Computed values

[DFT (PBEsol)] monoclinic CoAgAs4 (P21/c, no. 14): atomic volume = 17.6 A^3/atom
[DFT (r2SCAN)] HfTi3Si4 (Pm), Al substituting for Si (site 1 of 4), 6.25% Al: density of states N(E) averaged over approximately E_F ± 0.4 eV = 0.377 states/eV per atom
[PBE0@PBE] orthorhombic ZrGeTe4 (Cmc21, no. 36), (110) surface plane, 3.9 Å film: calculated minimum vertical band gap = 2.864 eV
[PBE+SOC] K2ICl (P4/mmm): E_mix (ref. KI and KCl, both Fm-3m) = 50.29 meV per atom
[DFT (PBE)] trigonal PtSeTe (P3m1, no. 156), neutral point defect Pt_Se, 27-atom cell: density of states N(E) averaged over approximately E_F ± 0.4 eV = 0.297 states/eV per atom
[PET-OMat-S (machine-learned potential)] Hf3TiN2 (Amm2): lowest optical-branch frequency at the BZ center (negative for an imaginary mode) = 56.06 cm^-1
[PBEsol+D3(BJ)] Sn2S3Se (C2/m), sheet, 1 layer (remark: doubtful): valence band maximum below the vacuum level = 6.44 eV
[DFT-LDA] rhombohedral YTaC2 (R-3m, no. 166), point defect Nb_Ta, 1 in 7: a = 3.249 Å, c = 16.53 Å, average bond length at the dopant site (6 nearest neighbors) = 2.234 Å, per-atom volume change ΔV/V_0 = 0.078 %